[r²SCAN] Cu₂ZnGeTe₂S₂ (C2): static ε_r = 14
[HSE] beta-AgVO₃ (Cm): calculated energy band gap = 3.4 eV
[r²SCAN] V₂GaC (P6₃/mmc): width of the photon-energy interval showing hyperbolic behaviour = 0.00 eV, C* = 2, L* value = 76, CIE a* = -2, b* (yellowness/blueness) = -1, minimum plasma energy over polarizations = 2.77 eV
[r2SCAN+rVV10] Ag₂ZnBr₂Cl₂(210) slab (Pmn2₁): surface energy = 0.3 J/m²
[r²SCAN] Mg2Co5B4 (Pbam): highest magnetic moment on any atom = 1.11 Bohr magnetons, magnetization = 0.40 T, absolute value of the spin polarization at E_F = 46 %, energy of the lowest non-ferromagnetic order relative to the ferromagnetic state = 18 meV per magnetic atom
[r2SCAN+U with independent particles and HSE06's gap, at 589 nm] Cu₃ZnV₄O₁₄ (P1), gap: HSE06, wavelength: 589, thickness: 500: refractive index n at 589 nm (below the direct band gap) = 2.13, optical birefringence at λ = 589 nm (provided ħω is below the direct bandgap) = 0.207
[r2SCAN+rVV10] Ca₃Ga₂P₄ (C2/c): largest eigenvalue of κ_lat (r2SCAN, phonon BTE, T = 300 K) = 2.82 W/m·K
[r²SCAN] Ge3As2P (C2/m): total magnetic moment per atom = 0.0 μB per atom